[r2SCAN+U] zinc cobalt oxide (Zn3CoO4) (P3m1, No. 156): shear modulus = 40 GPa, Young's modulus = 110 GPa
[DFT (r2SCAN)] Co2N4PSi (I-4, No. 82): shear modulus = 106 GPa, Young's modulus = 274 GPa
[DFT (r2SCAN)] HNaO4SiZn (P212121, No. 19): shear modulus = 33 GPa, Young's modulus = 87 GPa
[DFT (r2SCAN)] BeSc2SiN4 (P21): shear modulus = 94 GPa, Young's modulus = 239 GPa
[DFT (r2SCAN)] V-Cr-Ni compound V9Cr3Ni4 (P4/mmm, No. 123): shear modulus = 69 GPa, Young's modulus = 181 GPa
[DFT (r2SCAN)] Ti-W-Pt compound Ti2W3Pt (P4/mmm, No. 123): shear modulus = 100 GPa, Young's modulus = 263 GPa
[DFT-PBEsol] Ti5Co2NiC5 (Pmma): shear modulus = 143 GPa, Young's modulus = 357 GPa
[DFT (r2SCAN)] ruthenium tungsten oxide (Ru2WO6) (P-421m, No. 113): shear modulus = 98 GPa, Young's modulus = 263 GPa